First-principles data

Task: estimate the r2SCAN result for an O atom (bonded to 3 In and 1 Zn; 3.32 Å from the defect) at an O vacancy holding one H (charge +1; as H on metal; the missing O was bonded to 2 In and 1 Ga; nearest metals Ga at 2.0 Å, In at 2.4 Å, In at 2.7 Å, In at 3.1 Å and In at 3.3 Å) in a-InGaZnO (In:Ga:Zn = 10:1:1) (remark: such values missed their lab check; a learned potential made the glass).
Answer: C_Q (e²qQ/h) of ¹⁷O 2.21 MHz and η (EFG) 0.82